1. Ge (111) with an Au5Sn overlayer: r2SCAN meta-GGA interfacial energy γ 0.25 J/m²
2. c-BN (110) with a HfNi2Si2 overlayer: r2SCAN meta-GGA interfacial energy γ 3.17 J/m²
3. 3C-SiC (100) with a W overlayer: r2SCAN meta-GGA interfacial energy γ 2.38 J/m²
4. GaN (0001) with a LaZn4 overlayer: r2SCAN meta-GGA interfacial energy γ 1.17 J/m²